[r²SCAN+U] triclinic MnVP4O14 (space group P1, triclinic): elastic tensor component C44 = 60.6 GPa, elastic tensor component C55 = 51.8 GPa, elastic tensor component C66 = 31.3 GPa, elastic tensor component C14 = -4.1 GPa, elastic tensor component C15 = -2.3 GPa, elastic tensor component C16 = 21.0 GPa
[r²SCAN+rVV10] orthorhombic barium magnesium tin antimonide (BaMgSnSb2) (space group Cmc21, orthorhombic): elastic tensor component C44 = 13.9 GPa, elastic tensor component C55 = 21.4 GPa, elastic tensor component C66 = 34.6 GPa
[r2SCAN] CuNiAsS2 (space group Cmc21): elastic tensor component C11 = 159 GPa, elastic tensor component C12 = 91.2 GPa, elastic tensor component C13 = 53.7 GPa, elastic tensor component C22 = 175 GPa, elastic tensor component C23 = 64.5 GPa, elastic tensor component C33 = 214 GPa
[r2SCAN] tetragonal magnesium tin nitride (space group I-42d, tetragonal): elastic tensor component C11 = 176 GPa, elastic tensor component C12 = 106 GPa, elastic tensor component C13 = 114 GPa, elastic tensor component C33 = 183 GPa, elastic tensor component C44 = 103 GPa, elastic tensor component C66 = 95.3 GPa